Calculated properties

With HSE06 on r2SCAN geometries, we obtain for a Zn atom (neighbours O at 1.86, 1.97, 2.01 and 2.06 Å; H at 1.85 Å; nearest metal Zn at 2.81 Å; 1.85 Å from the defect) at interstitial H (charge 0; as H on metal; nearest metals Zn at 1.9 Å, In at 2.7 Å, Ga at 2.9 Å, Ga at 3.2 Å and In at 3.2 Å) in am-InGaZnO4 (remark: a learned potential made the glass; the structure isn't a minimum in HSE06; the isotropic part lacks core polarization; this form is never the stable one in HSE06) an A_iso(⁶⁷Zn) of -57.8 MHz, a principal ⁶⁷Zn hyperfine coupling constant of smallest magnitude of -43.9 MHz, an intermediate-magnitude ⁶⁷Zn A-tensor principal component of -59.0 MHz and a ⁶⁷Zn hyperfine coupling Azz (largest-magnitude principal value) of -70.6 MHz.